Computed values

When Mg3Ga2Te4O18 (space group P321, #150) is calculated with r2SCAN meta-GGA, the net magnetic moment μ is 0.00 Bohr magnetons per atom.
We ran r2SCAN meta-GGA on MgBeSi2P4 (space group I-4) and found that its net magnetic moment μ is 0.00 Bohr magnetons per atom.
When gallium arsenate (space group C2/m, #12) is calculated with HSE06 hybrid DFT, the net magnetic moment μ is 0.00 Bohr magnetons per atom.
When LiBiO2(OH)2 (space group Pm, #6) is calculated with r2SCAN+D4, the net magnetic moment μ is 0.00 Bohr magnetons per atom.